First-principles data

- OsScSr2O6 (space group C2/m): HSE calculated least direct gap 2.13 eV, density 6.62 g/cm³
- LaSeO4Br (space group C2/m): HSE calculated least direct gap 3.81 eV
- LaCs2Te2Cl (space group P-3m1): HSE calculated least direct gap 2.99 eV
- La2InAlO6 (space group R-3): HSE calculated least direct gap 6.02 eV